Computed values

a-SiO2 slab with 4.1 surface OH per nm², reaction [C4H10O2Si]H* + Ru(EtCp)2 → [C4H10O2Si]Ru(EtCp)* + EtCpH (Ru(EtCp)2 = bis(ethylcyclopentadienyl)ruthenium) at a full inhibitor layer of butyltrihydroxysilane (bound by Si(nBu)(OH)3 + H* → SiC4H11O2* + H2O; 2.8 per nm²), less one molecule per cell,, 1.45 nm² cell by ωB97M-V//r²SCAN+rVV10 (remark: not checked against measurements; an unconfirmed saddle; one patch of a glass that a learned potential made; the slab has a lower form) → transition-state energy relative to the separated reactants 1.24 eV, activation energy from the adsorbed state 2.37 eV